RPBE on rescaled r2SCAN geometries gives a free-standing 1.32 nm thick (101) film of Pt2Si (I4/mmm) (12 atomic layers, both faces Pt-terminated and cut 0.82 Å above the next Si layer) an electronic density of states at the Fermi energy, N(E_F) of 0.391 states/(eV atom).

r2SCAN ΔSCF predicts that an O atom (neighbours Ga at 1.83 Å (which has 4 O), Zn at 1.91 Å (4 O), Zn at 1.94 Å (3 O); 3.03 Å from the defect) at an O vacancy (charge 0; the missing O was bonded to 1 Ga and 2 Zn; nearest metals Ga at 1.5 Å, Zn at 1.6 Å, Zn at 1.8 Å, Zn at 2.9 Å and Zn at 3.8 Å) in a-GaZnO (Ga:Zn = 1:1) (remark: not checked against measurements; a learned potential made the glass) has an O 1s BE shift vs. mean O BE of the defect-free film of -0.85 eV.

DFT-HSE06 predicts that the silicon–sulfur complex (Si_Ge–S_Ge) in germanium (at the measured lattice, charge +1, spin 1/2, about Cs symmetry, nucleus: Si with 1 S at 2.26 Å and 3 Ge at 2.39 to 2.43 Å, part of the defect, 4.2 Å from the atom with the most spin) (remark: the isotropic part lacks core polarization) has an isotropic hyperfine constant a(²⁹Si) of -0.05 MHz and a ²⁹Si anisotropic hyperfine parameter b (with A∥ = a + 2b) of -1.08 MHz.

DFT-r2SCAN gives vacancy-mediated vanadium diffusion in niobium trialuminide (I4/mmm, tetragonal) (occupying the Al lattice site, associated with a missing Al atom) (remark: not checked against measurements; an upper bound; activation energies built on it missed their lab check) a barrier to migration parallel to the (001) plane of 1.41 eV, an upper bound on the 3D migration barrier of 1.54 eV and a highest saddle-point energy for solute jumps, relative to the most stable solute–vacancy pair of 0.90 eV.

transition-state theory with Eckart tunneling on ωB97M-V//ωB97X-D3(BJ) predicts that the gas-phase protolysis TaCp(CO)4 + CH3OH → Ta(CH3O)(CO)4 + CpH (remark: this method missed its lab check on rates) has a high-pressure-limit log₁₀(reaction efficiency per collision) at 100 °C of -22.5, a high-pressure-limit log₁₀(reaction efficiency per collision) at 200 °C of -18.9, a high-pressure-limit log₁₀(reaction efficiency per collision) at 300 °C of -16.6 and a high-pressure-limit log₁₀(reaction efficiency per collision) at 400 °C of -14.9.

DD-r2SCAN predicts that Mg on Zn's site next to a vacancy of In in InGaZnO4 (P2/m) (with its cations ordered, on the In site with 6 O neighbours at a mean 2.19 Å, net spin 1 μB at charge 0 and 2 μB at charge -1, in a metastable form at charge 0) (remark: the same atoms are lower as another defect; may be a broken-symmetry spin state; the pair isn't bound at some charges; from an extrapolated curve; such barriers missed their lab check, and real ones can be far lower) has a classical barrier for electron capture at charge state 0 (configuration-coordinate diagram) of 1.03 eV, a non-radiative electron-capture barrier by Marcus theory, starting from charge state 0 of 1.63 eV, a classical barrier for hole capture at charge state -1 (configuration-coordinate diagram) of 0.00 eV and a hole capture barrier from Marcus theory (initial charge state -1) of 0.01 eV.

r2SCAN molecular dynamics predicts that the S PKA in molybdenum disulphide (2H phase, PKA bonded to 3 Mo atoms, 150-atom cell at 0 K, r2SCAN+rVV10 lattice constants, PKA launched ~3° off [10-10] and 65° from the vector to a bonded neighbour, aimed 1.4 Å wide of the Mo atom 3.7 Å in front) has a peak kinetic energy of any non-PKA atom (6.91 eV recoil) of 1.2 eV, a peak kinetic energy of any non-PKA atom (9.95 eV recoil) of 1.1 eV, a peak kinetic energy of any non-PKA atom (11.9 eV recoil) of 2.1 eV, a peak kinetic energy of any non-PKA atom (14.3 eV recoil) of 1.4 eV, a peak kinetic energy of any non-PKA atom (15.7 eV recoil) of 1.6 eV and a peak kinetic energy of any non-PKA atom (17.2 eV recoil) of 2.1 eV.

ωB97M-V/SMD//B3LYP-D4 predicts that Cd–Se bond cleavage in Cd(OH)(H2O)2-SeH (a cluster model of CdSe) by H3PO4 in aqueous solution (reactants plus 3 explicit H2O, etchant conc. 1 M, direct non-adduct route) (remark: this method missed its lab check; the metal has fewer neighbors than in many solids, so may react far more easily than its film; the metal may hold too few waters; ωB97M-V's barriers on metals are below measured ones) has a largest free energy barrier at 25 °C measured from the reactants or any preceding on- or off-pathway minimum of 43.5 kJ/mol and a decadic logarithm of the Eyring–Polanyi rate per bond in s⁻¹ at 25 °C with etchant at 1 mol dm⁻³ of 5.2.

r2SCAN+rVV10 on rescaled r2SCAN geometries predicts that chlorine at an interstitial site in tungsten carbide (P-6m2, hexagonal) (Cl at its most stable position, relative to Cl2 gas) (remark: not checked against measurements; the small cell strains the interstitial, raising its energy) has an E_sol (no ZPE) of 8.41 eV and a solution energy including r2SCAN zero-point energy of 8.47 eV.

PBE0-D3(BJ)//ωB97X-D3(BJ) predicts that the gas-phase dissociation In(NH2)(NHtBu)2 → In(NHtBu)2 + NH2 (remark: not checked against measurements) has a bond cleavage energy at 0 K of 2.87 eV.

DD-PBE0 on r2SCAN geometries gives an extra Mo atom in amorphous GeS2 (charge +1, mean over cells) (remark: not checked against measurements; a learned potential made the glass; the guest binds to a flaw of the glass in some cells; a lower path may be missing) an energy barrier to migrate 10 Å from the most stable site of 2.72 eV.

DFT-r2SCAN predicts that an O atom (bonded to 3 In; 2.59 Å from the defect) at an O vacancy holding one H (charge +1; as H on metal; the missing O was bonded to 2 In and 2 Ga; nearest metals Ga at 1.9 Å, In at 2.3 Å, Ga at 2.4 Å, In at 2.5 Å and Ga at 3.4 Å) in a-InGaO (In:Ga = 3:1) (remark: such values missed their lab check; a learned potential made the glass; the structure isn't a minimum in HSE06; includes a lasting rearrangement of the glass) has a ¹⁷O C_Q of 4.81 MHz and a quadrupolar asymmetry of 0.41.

transition-state theory with Eckart tunneling on PW6B95-D3(BJ)//ωB97X-D3(BJ) predicts that the gas-phase protolysis Rh(C2H4)2(acac) + PH3 → Rh(C2H4)2(PH2) + Hacac (Hacac: acetylacetone (enol), acac: acetylacetonate) (remark: the same calculation in ωB97M-V missed its lab check on rates) has a log10 k_HPL at 100 °C (k in cm³/molecule/s) of -24.3, a log10 k_HPL at 200 °C (k in cm³/molecule/s) of -21.9, a log10 k_HPL at 300 °C (k in cm³/molecule/s) of -20.3 and a log10 k_HPL at 400 °C (k in cm³/molecule/s) of -19.2.

r2SCAN-D4//ωB97X-D3(BJ) gives the homogeneous gas reaction in which IrCl(CO)2 oxidatively adds HI to afford IrHClI(CO)2 (remark: the same calculation in ωB97M-V missed its lab check on transition metals' reaction enthalpies) a ΔH_rxn at 298 K of -126.7 kJ/mol.

PBEsol ΔSCF on r2SCAN+rVV10 geometries predicts that a surface Si atom (bonded to 3 O, and to O of the adsorbate; 0.5 Å below the adsorbate-free surface's top heavy atom) beside reacted acetylacetone (enol) (turned into C5H9O2 (with H from the slab, on Si)) on α-cristobalite SiO2(101) (Si-H density 4.9 nm⁻²) (areal coverage of 0.61 per square nanometer) (remark: its lab check passed, but had no case like this; other products may be lower) has a Si 2p3/2 core-level binding energy (CLBE, from the surface's pre-adsorption vacuum level, aligned to one measured peak) of 107.95 eV and a Si 2p3/2 core-level shift with respect to the substrate line of -0.19 eV.

HISS gives P_Si near the HfO2/Si(001) interface (top interface HfO2/Si(001), no. 1, 0.4 Å on the Si side) (remark: one site in one model; shallow levels aren't counted; includes a wider rearrangement of the stack) a stable charge state at the Si VBM of 1 e and a defect charge state with the Fermi level at the Si conduction band edge of -1 e.